Simulation summary

Compound	Case	Method	Remark	Result
amorphous Ga2O3 (a-Ga2O3)	Ga atom (bonded to 5 O; 2.62 Å from the defect) at interstitial H (charge +1; as a hydroxyl; nearest metals Ga at 2.5 Å, Ga at 2.5 Å, Ga at 2.6 Å, Ga at 2.8 Å and Ga at 2.8 Å)	LAK on r2SCAN geometries	such values missed their lab check; a learned potential made the glass	C_Q (e²qQ/h) of ⁷¹Ga 20.9 MHz
amorphous InGaZnO4 of low density (5.24 g/cm³)	Ga atom (bonded to 4 O; 3.78 Å from the defect) at an O vacancy with one H 3.7 Å away (charge -1; as H on metal; the missing O was bonded to 1 In and 2 Zn; the metals nearest to the vacant site are In at 1.7 Å, Zn at 1.8 Å, Zn at 1.9 Å, Zn at 2.5 Å and Zn at 3.2 Å)	r²SCAN	such values missed their lab check; a learned potential made the glass; metals trap two of the electrons, and in HSE06 such forms are almost never as stable as charge +1	C_Q (e²qQ/h) of ⁷¹Ga 14.2 MHz; EFG asymmetry parameter η 0.68
non-crystalline In–Ga–Zn oxide with [In]:[Ga]:[Zn] = 2:3:1	Ga atom (bonded to 4 O; 1.97 Å from the defect) at an O vacancy (charge +2; the missing O was bonded to 1 In and 2 Ga; nearest metals Ga at 2.0 Å, In at 2.0 Å, Ga at 3.0 Å, Ga at 3.1 Å and Ga at 3.5 Å)	r²SCAN	such values missed their lab check; a learned potential made the glass	C_Q (e²qQ/h) of ⁷¹Ga 20.3 MHz; EFG asymmetry parameter η 0.48
amorphous oxide of Ga and Zn in the atomic ratio 2:1	Ga atom (bonded to 4 O; 4.00 Å from the defect) at an O vacancy (charge 0; the missing O was bonded to 2 Ga and 2 Zn; nearest metals Zn at 2.1 Å, Ga at 2.2 Å, Ga at 2.2 Å, Zn at 2.3 Å and Ga at 3.5 Å)	HSE06 on r2SCAN geometries	such values missed their lab check; a learned potential made the glass; the sign means little, as η is near 1	C_Q (e²qQ/h) of ⁷¹Ga 18.7 MHz
amorphous In-Ga oxide (In:Ga = 1:5)	Ga atom (neighbours O at 1.80, 1.83 and 1.85 Å; H at 1.71 Å; nearest metal Ga at 3.04 Å; 1.71 Å from the defect) at an O vacancy holding two H (charge +2; as one H on metal and a hydroxyl; the missing O was bonded to 3 Ga; nearest metals Ga at 1.9 Å, Ga at 1.9 Å, Ga at 3.1 Å, Ga at 3.8 Å and Ga at 3.9 Å)	LAK on r2SCAN geometries	such values missed their lab check; a learned potential made the glass	C_Q (e²qQ/h) of ⁷¹Ga 20.1 MHz; EFG asymmetry parameter η 0.56
amorphous oxide of In and Ga in the atomic ratio 2:1	Ga atom (bonded to 4 O; 2.83 Å from the defect) at interstitial H (charge -1; as H on metal; nearest metals In at 1.8 Å, Ga at 2.5 Å, Ga at 2.8 Å, Ga at 2.9 Å and Ga at 3.0 Å)	r²SCAN	such values missed their lab check; a learned potential made the glass; usually not the lowest form at this charge; includes a lasting rearrangement of the glass	C_Q (e²qQ/h) of ⁷¹Ga 20.4 MHz; EFG asymmetry parameter η 0.51
amorphous oxide of Ga and Zn in the atomic ratio 1:2	Ga atom (bonded to 4 O; 2.69 Å from the defect) at interstitial H (charge -1; as H on metal; nearest metals Zn at 1.7 Å, Ga at 1.8 Å, Ga at 2.7 Å, Zn at 2.8 Å and Zn at 3.0 Å)	r²SCAN	such values missed their lab check; a learned potential made the glass; usually not the lowest form at this charge; includes a lasting rearrangement of the glass	C_Q (e²qQ/h) of ⁷¹Ga 17.0 MHz; EFG asymmetry parameter η 0.76
amorphous oxide of In and Ga in the atomic ratio 1:2	Ga atom (bonded to 4 O at 1.87 to 1.92 Å), sample 3, generated by quenching, no defect introduced	LAK on r2SCAN geometries	such values missed their lab check; a learned potential made the glass	C_Q (e²qQ/h) of ⁷¹Ga -12.9 MHz